DFT results

r²SCAN gives WFe2 [Fd-3m] a Js of 1.51 T and a spin polarisation P(EF) of 16 %.
r²SCAN gives NiCoPd2Te6 [R3] a Js of 0.077 T and a spin polarisation P(EF) of -8 %.